Simulation summary

| Compound | Case | Functional | Remark | Total electron-impact ionization cross section at 100 eV [Å²] | Total electron-impact ionization cross section at 200 eV [Å²] | Total electron-impact ionization cross section at 500 eV [Å²] | Total electron-impact ionization cross section at 1000 eV [Å²] |
|---|---|---|---|---|---|---|---|
| gaseous SnMe3(OH) | name: hydroxotrimethyltin | binary-encounter-Bethe (BEB) theory on G0W0 levels//ωB97X-D3(BJ) | not checked against measurements | 15.2 | 11.9 | 6.91 | 4.16 |
| gaseous SnFBr | name: bromofluorotin | binary-encounter-Bethe (BEB) theory on G0W0 levels//ωB97X-D3(BJ) | not checked against measurements | 8.82 | 6.84 | 3.96 | 2.39 |
| gaseous AlMe2(vinyl) | name: dimethyl(vinyl)aluminium | binary-encounter-Bethe (BEB) theory on G0W0 levels//ωB97X-D3(BJ) | not checked against measurements | 14.5 | 11.1 | 6.34 | 3.80 |
| gaseous GeH3(OtBu) | name: (tert-butoxy)germane | binary-encounter-Bethe (BEB) theory on G0W0 levels//ωB97X-D3(BJ) | not checked against measurements | 17.3 | 13.6 | 7.94 | 4.80 |